Calculated properties

r²SCAN predicts that ZnIn$_2$S$_2$Se$_2$ (P1) (remark: without LO-TO splitting) has a highest optical phonon frequency at Γ of 315 cm-1.
r²SCAN gives BaIr$_2$Pd (R3m) (remark: without LO-TO splitting) a highest optical phonon frequency at Γ of 184 cm-1.